Simulation summary

| formula | space group | method | result |
|---|---|---|---|
| Cr₄AlZnS₈ | F4̄3m | DFT (r2SCAN) | root-mean-square displacement of Zn along one axis at 298 K 0.091 Å; root-mean-square displacement of Al along one axis at 298 K 0.080 Å; root-mean-square displacement of Cr along one axis at 298 K 0.076 Å; root-mean-square displacement of S along one axis at 298 K 0.080 Å |
| orthorhombic CaZrO3 | Pnma | DFT (r2SCAN) | root-mean-square displacement of Ca along one axis at 298 K 0.086 Å; root-mean-square displacement of Zr along one axis at 298 K 0.059 Å; root-mean-square displacement of O along one axis at 298 K 0.085 Å |
| Cs₂ZrI₆O₁₈ | R3̄ | DFT (r2SCAN) | root-mean-square displacement of Cs along one axis at 298 K 0.132 Å; root-mean-square displacement of Zr along one axis at 298 K 0.098 Å; root-mean-square displacement of I along one axis at 298 K 0.105 Å; root-mean-square displacement of O along one axis at 298 K 0.143 Å |
| SmNiGa2 | Cmmm | DFT (r2SCAN) | root-mean-square displacement of Sm along one axis at 298 K 0.084 Å; root-mean-square displacement of Ni along one axis at 298 K 0.079 Å; root-mean-square displacement of Ga along one axis at 298 K 0.088 Å |